According to r²SCAN, rhombohedral Li3MgPd4Bi2 [R3m, no. 160] has an E_f of -0.4 eV atom⁻¹.

At the GGA-PBE level, rhombohedral Ta5WC4 [R3m, no. 160] shows an E_f of -0.5 eV atom⁻¹.

At the r²SCAN level, cubic GdNi4Sn [F-43m, no. 216] shows an E_f of -0.3 eV atom⁻¹.

According to r²SCAN, YbAuAs [P-62m] has an E_f of -1.0 eV atom⁻¹.

At the GGA-PBE level, orthorhombic perovskite CsEuBr3 [Pnma] shows an E_f of -2.0 eV atom⁻¹.

According to HSE, monoclinic Cs2I5Br [Pm, no. 6] has an E_f of -0.9 eV atom⁻¹.

At the r2SCAN+rVV10 level, rhombohedral Rb2SmScSe4 [R-3m, no. 166] shows an E_f of -1.9 eV atom⁻¹.

According to GGA-PBE, Ta2VSiC [Cmcm] has an E_f of -0.6 eV atom⁻¹.

According to r²SCAN, CaAu2(CN)4 [P2/m] has an E_f of -0.1 eV atom⁻¹.

At the r2SCAN+rVV10 level, tetragonal CsAg2Te2 [I4/mmm, no. 139] shows an E_f of -0.5 eV atom⁻¹.

According to r²SCAN, tetragonal La2Rh4As3P [P-4m2, no. 115] has an E_f of -1.1 eV atom⁻¹.

According to GGA-PBE, tetragonal TiHg [P4/mmm, no. 123] has an E_f of 0.0 eV atom⁻¹.